Simulation summary

We ran rev-vdW-DF2//r2SCAN+rVV10 on the reaction Ru(tmm)(CO)3 → Ru(tmm)(CO)2* + CO* (Ru(tmm)(CO)3 = tricarbonyl(trimethylenemethane)ruthenium) at a full inhibitor layer of 1,2,4-triazole (bound by triazole → C2H2N3* + ½ H2; 5.4 per nm²) on pristine Cu(111) (supercell area of 1.48 nm²) (remark: not checked against measurements; the inhibitors move aside, over an unknown barrier) and found that its ΔE_rxn (separated reactants → adsorbed products) is -0.06 eV.
We ran ωB97M-V//r2SCAN+rVV10 on the reaction Ru(chd)(CO)2* + H2 → RuH(CO)2(chd·H)* on hydroxylated monoclinic ZrO2(-111), with 4.5 bridging OH per nm², carrying the product of Ru(chd)(CO)3 → Ru(chd)(CO)2* + CO (supercell area of 1.33 nm²) (remark: not checked against measurements; other bonds change too; the path runs on past a lower product; the reference surface relaxed to a lower form) and found that its ΔE_rxn (separated reactants → adsorbed products) is 0.53 eV.
We ran transition-state theory on r2SCAN+rVV10 on GaCl3 adsorbed on amorphous HfO₂ with 6.7 OH/nm² (in-plane cell area 1.19 nm², pressure of the gas 10 Pa) (remark: not checked against measurements; includes a surface proton's move; one patch of a glass that a learned potential made) and found that its base-10 logarithm of the equilibrium fractional coverage of the intact adsorbate at 250 °C, without reactions is 0.0.
We ran transition-state theory on r2SCAN+rVV10 on bis(cyclopentadienyl)ruthenium adsorbed on bare WC(0001), W-terminated (in-plane cell area 0.88 nm², pressure of the gas 10 Pa) (remark: not checked against measurements; a lower, reacted state exists; the adsorbed molecule has a nearly broken bond) and found that its base-10 logarithm of the equilibrium fractional coverage of the intact adsorbate at 250 °C, without reactions is 0.0.